DFT results

Within transition-state theory on r2SCAN+rVV10, the reaction O-H* + MoCl5 → O-MoCl4* + HCl at a full inhibitor layer of (3-aminopropyl)triethoxysilane (bound by APTES + H* → SiC7H18NO2* + C2H6O; 1.4 per nm²), less one molecule per cell, on a-SiO2 (4.1 OH/nm²) (1.45 nm² surface unit cell, gas-phase pressure of 10 Pa) (remark: not checked against measurements; an unconfirmed saddle; one patch of a glass that a learned potential made; the slab has a lower form; with estimated vibrations) is found to have a Arrhenius activation energy of the reaction from the adsorbed state (400 °C) of 1.11 eV, a log10 of the prefactor of the reaction from the adsorbed state in s⁻¹ (400 °C) of 13.2, a log10 of the rate constant of the reaction from the adsorbed state in s⁻¹ (400 °C) of 4.9, a log10 of the reverse rate constant in s⁻¹ (400 °C) of 9.5 and a log10 of the reaction probability per collision (400 °C) of -2.0.